crystal	system	functional	remark	bond distance R(N–H) [Å]	bond distance R(N–Si) [Å]	distance from surface N to the bonded Si atom of the adsorbate [Å]	H···N distance as donor D in D–H···N [Å]
β-Si₃N₄ (0001) with surface densities of 6.0 nm⁻² for NH₂ and 6.0 nm⁻² for NH	surface N atom (bonded to H and Si, and to Si of the adsorbate; donating an H bond to N; level with the adsorbate-free surface's top heavy atom) beside the adsorbed product of the step N-SiH2Cl* + N2H4 → N-SiH2(NHNH2)* + HCl (earlier: SiH2Cl2 binds at N-H and loses Cl as HCl), coverage 0.67 per nm²	r2SCAN+rVV10	the product may have lower forms	1.02	1.73	1.70	2.02